Simulation summary

Crystal	Space group	System	Functional	Remark	Result
MgZnSe2(10-10) surface	R-3m, rhombohedral	film thickness 5.5 Å	HSEsol	-	ionization potential 5.68 eV
Hf5Zr2NbN8	Pm, monoclinic	-	PET-OMAD-S (machine-learned potential)	-	bulk modulus B 260 GPa
Mg3Zn5O8	P3m1, trigonal	lanthanum at the magnesium position (La_Mg) (site 1 of 3), 1 in every 9 substituted	DFT (PBEsol)	-	calculated energy gap between occupied and unoccupied states 0.000 eV
MoZrS4	P-6m2, hexagonal	selenium at the sulfur position (Se_S) (next to 3 Mo), 1 in every 16 substituted	PBE+D3(BJ)	-	D(E) averaged from about 0.4 eV below to about 0.4 eV above EF 0.187 states/eV per atom
SnGe3Se4	P21/m, monoclinic	sheet, layer count 1	HSE06 hybrid DFT	-	calculated lowest direct band-gap energy E_dir 1.712 eV
TaWMo	P3m1	-	DFT (PBEsol)	doubtful: it includes the strain energy of another functional's geometry	formation energy from the elements -0.08 eV atom⁻¹
Mg2ZnCl6	C2/m, monoclinic	sheet, layer count 1	r²SCAN+D3(BJ)	-	ionization potential 8.45 eV
Al2Ga2AsPSb2	Pm, monoclinic	-	PET-OMat-S (machine-learned potential)	-	formation energy from the elements -0.24 eV atom⁻¹